Computed values

| crystal | symmetry | case | functional | remark | result |
|---|---|---|---|---|---|
| diamond cubic silicon | - | Fe interstitial, charge +1, spin 3/2, about C3v symmetry, nucleus: Si with 4 Si at 2.35 to 2.36 Å, 4.56 Å from the atom with the most spin, mean of 3 alike | HSE06 | the isotropic part lacks core polarization | eigenvalue of A(²⁹Si) closest to zero -2.49 MHz; ²⁹Si A-tensor principal component of second-largest magnitude -2.58 MHz; silicon-29 hyperfine interaction along the principal axis of strongest coupling -3.72 MHz |
| gaseous IrH(PF3)4⁺ | - | doublet, cation of: hydridotetrakis(trifluorophosphine)iridium | ωB97X-D3(BJ) | - | zero-point energy 1.456 eV |
| elementary step SiHCl* + * → SiH* + Cl* on Ru(0001) | - | - | harmonic transition-state theory on rev-vdW-DF2 | this method missed its lab check on barriers; the barrier may be far too high, as the path may not begin at the reactant's lowest pose | log10 k_fwd (s⁻¹) at 200 °C 8.6; log10 k_fwd (s⁻¹) at 300 °C 9.3; log10 k_fwd (s⁻¹) at 400 °C 9.8; log10 of the reverse rate constant in s⁻¹ at 300 °C, per site at unit coverages 5.8 |
| a free-standing (111) film of 5 cation layers cut from monoclinic (P21/c) ZrO2 | - | with 5 H2O taken up on each face per 49 Å² cell | r2SCAN+rVV10 | not checked against measurements | separation of cation layers 1 and 2 (layer 1 outermost, mean of the two faces) 2.842 angstrom; separation of cation layers 2 and 3 (layer 1 outermost, mean of the two faces) 2.846 angstrom |
| gaseous SnCl2(NMe2) | - | name: dichloro(dimethylamido)tin | binary-encounter-Bethe (BEB) theory on Hartree-Fock orbitals with an ωB97M-V threshold | not checked against measurements; its ionization threshold is unsure | peak electron-impact total ionization cross section (TICS) 17.6 Å²; peak position of the electron-impact ionization cross section 68 eV |
| thermal ALD of Rh on Rh(111) from Rh(hfac)(CO)2, then HI, then H2 | - | doses: 10 Pa for 2 s then 100 Pa for 10 s then 100 Pa for 10 s, with 5 s purges, hfac: hexafluoroacetylacetonate | a mean-field microkinetic model on RPBE//rev-vdW-DF2 (worse than guessing on published processes) | this model missed its lab check; the model has no sink for the precursor's carbon, so any that stays limits growth; no growth of Rh; that may be false, as this functional puts deposition too far uphill | net growth per cycle of rhodium at a deposition temperature of 100 °C 0.00 atoms/nm² |
| 2H-tungsten diselenide | - | Zr replacing W | DD-RSH-CAM | less sure for a partly filled d or f shell; a lower state may be missing | acceptor level (-/0) above Ev 0.27 eV; acceptor level (-/0) below Ec 1.23 eV |
| aqueous acid attack by H3O⁺ on cluster-modeled Al2O3 (Al(OH)F(H2O)-OAl(OH)2(H2O)) with hydrolytic Al-O bond rupture | - | reactants plus 3 explicit H2O, etchant conc. 1 M, hydrolysis route | ωB97M-V/SMD//B3LYP-D4 | this method missed its lab check; includes the metal's uptake of water; the metal may hold too few waters; forms with a further bridge, which can be much lower, were left out | reactant complex (RC) electronic energy relative to infinitely separated reactants -142.2 kJ/mol; relative electronic energy of the Al–O cleavage transition state (separated reactants as zero) -88.3 kJ/mol; Eel(product complex) − Eel(separated reactants) -98.2 kJ/mol |
| neutral H loss channel in DEA to gaseous GaH(OH2) leaving Ga(OH2)⁻ as a loosely bound complex | - | - | ωB97M-V//ωB97X-D3(BJ) | not checked against measurements | thermochemical onset at 0 K 2.52 eV |
| hexagonal gallium(III) nitride | - | As replacing Ga | HSE06 | this charge state isn't settled | d_min(As–N), q = +2 1.83 angstrom; off-center displacement of As (charge state +2) 0.01 angstrom; d_min(As–N), q = 0 1.92 angstrom; off-center displacement of As (charge state 0) 0.00 angstrom |
| bond-breaking step that turns adsorbed ScHI2 into adsorbed ScI2 plus hydrogen adatom on Al/Sc-terminated Al3Sc(111) | - | - | optB88-vdW//rev-vdW-DF2 | this method puts whole depositions too far uphill | ΔE_rxn (species adsorbed separately) -0.05 eV |
| polar orthorhombic (Pca21) HfO2 with Gd on 6.25% of the cation sites and compensating vacancies on 1.56% of the O sites | - | (001) film at -3% biaxial strain, one quasi-random Hf30Gd2O63 cell | r2SCAN+rVV10 | - | V per cation 32.24 Å3; d_polar, anion average, referenced to fluorite sites 0.293 angstrom; average in-plane normal stress, (σ1 + σ2)/2, tension positive -15.2 GPa |
| oxidation by aqueous H2O2 of the Ge–H bond in SiGe modeled as a GeH(SiH3)F–H cluster | - | multistep oxidation in 1 M etchant with 3 extra explicit solvent waters | DLPNO-CCSD(T)/CBS//B3LYP-D4 plus ωB97M-V/SMD solvation | this method missed its lab check | G(reactant complex) − G(separated reactants) at 25 °C 31.4 kJ/mol; Gibbs free energy of the intermediate (adduct) relative to the separated reactants at 25 °C 84.6 kJ/mol; ΔG(TS2) vs. separated reactants (H–O forming, Ge–H and O–O breaking, 25 °C) 148.2 kJ/mol; G(product complex) − G(separated reactants) at 25 °C -366.4 kJ/mol |
| indium gallium oxide (amorphous, 1 In per 5 Ga) | - | Ga atom (bonded to 5 O; 3.57 Å from the defect) at interstitial H (charge -1; as a hydroxyl; nearest metals Ga at 2.5 Å, In at 2.6 Å, Ga at 2.7 Å, Ga at 3.0 Å and Ga at 3.1 Å) | r2SCAN | not checked against measurements; a learned potential made the glass; metals trap two of the electrons, and in HSE06 such forms are almost never as stable as charge +1; without the cell's charged background, about 0.2 eV higher per unit of positive charge; with the core hole its sign may differ | initial-state Ga 1s binding energy relative to the average for gallium in the defect-free film -0.27 eV; Ga 1s BE shift (initial state only, same atom, defective minus pristine) -0.14 eV |
| Cl interstitial in amorphous In-Zn-O (In:Zn = 1:2) | - | at a site where it rests at charge -1 as a chloride ion, with Cl bonded to Zn at 2.26 Å, Zn at 2.63 Å, Zn at 2.83 Å, In at 2.87 Å, Fermi level at the conduction band minimum, against ½Cl2 | HSE06 | a learned potential made the glass; not checked against measurements; one site in one model | charged-state formation energy (q = -1) -0.39 eV |
| gaseous ClF4 | - | name: chlorine tetrafluoride | ωB97M-V//ωB97X-D3(BJ) | - | F 2p weight in the hole orbital created by vertical ionization 62 %; Cl 3p weight in the hole orbital created by vertical ionization 23 %; Cl 3s weight in the hole orbital created by vertical ionization 11 %; √⟨r²⟩ of the orbital emptied upon vertical ionization 1.6 angstrom |
| ScAl7N8 | Cm, No. 8 | Ni interstitial, alloy with an ordered atomic arrangement | DD-RSH-CAM | a lower state may be missing; this method missed its lab check on levels | ZPL energy for hole capture by the +1 charge state 3.21 eV; Franck-Condon shift dFC for capture of a hole by a center of charge +1 1.49 eV; emission peak energy for radiative hole capture in charge state +1 1.72 eV; emission bandwidth at 300 K for hole capture by a center of charge +1 0.76 eV |
| bare NiAl(110) surface | - | O atom (bonded to C, and to Al of the surface) of intact adsorbed acetic acid, coverage 1.08 × 10¹⁴ cm⁻² | PBEsol ΔSCF on r2SCAN+rVV10 geometries | its lab check passed, but had no case like this; at best metastable, as a reacted form is lower | binding energy Eb of the oxygen 1s level with respect to the Fermi energy after calibration to one experimental line 532.74 eV |
| indium zinc oxide (amorphous, 1 In per 3 Zn) | - | O atom (bonded to 1 In and 3 Zn; 3.09 Å from the defect) at an O vacancy holding one H (charge -1; as H on metal; the missing O was bonded to 1 In and 3 Zn; nearest metals In at 1.4 Å, Zn at 1.8 Å, Zn at 2.1 Å, Zn at 2.7 Å and Zn at 3.3 Å) | r2SCAN | not checked against measurements; a learned potential made the glass; it may ionize in a larger cell; metals trap two of the electrons, and in HSE06 such forms are almost never as stable as charge +1; without the cell's charged background, about 0.2 eV higher per unit of positive charge; with the core hole its sign may differ | initial-state O 1s binding energy relative to the average for oxygen in the defect-free film -0.10 eV; O 1s BE shift (initial state only, same atom, defective minus pristine) 0.04 eV |
| dissociation of adsorbed TiCl into adsorbed Ti and adsorbed Cl on the Si-terminated (111) surface of C54 TiSi2 | - | - | harmonic transition-state theory on optB88-vdW//rev-vdW-DF2 | the same calculation in rev-vdW-DF2 missed its lab check on barriers | log10 k_fwd (s⁻¹) at 200 °C -1.4; log10 k_fwd (s⁻¹) at 300 °C 1.0; log10 k_fwd (s⁻¹) at 400 °C 2.6; log10 of the reverse rate constant in s⁻¹ at 300 °C, per site at unit coverages 11.7 |
| reaction CF3C(O)2CHC(CF3)O* → hfac* + O* on Ir(111) | - | hfac: hexafluoroacetylacetonate | RPBE//rev-vdW-DF2 | not checked against measurements | ΔE_rxn (species adsorbed separately) 0.21 eV |
| the reaction CHCHCCHCH* → CHCHC* + C2H2* on Si-terminated NiSi2(111) | - | - | r2SCAN+rVV10//rev-vdW-DF2 | the same calculation in rev-vdW-DF2 missed its lab check | forward barrier Ea,fwd, referenced to the adsorbed reactant 2.00 eV |
| electron ionization of gaseous In(CF3)3 with neutral loss of In(CF3)2 to leave CF3⁺ and 2 free electrons | - | - | PBE0-D3(BJ)//ωB97X-D3(BJ) | not checked against measurements | thermochemical onset at 0 K 11.36 eV |
| surface-bound TiF4 on aluminum-terminated Al3Ti(110) | - | - | optB88-vdW//rev-vdW-DF2 | the same calculation in rev-vdW-DF2 missed its lab check on binding energies | ΔG_ads (harmonic approximation, 200 °C, 10 Pa) -1.12 eV; ΔG_ads (harmonic approximation, 300 °C, 10 Pa) -0.85 eV; ΔG_ads (harmonic approximation, 400 °C, 10 Pa) -0.58 eV |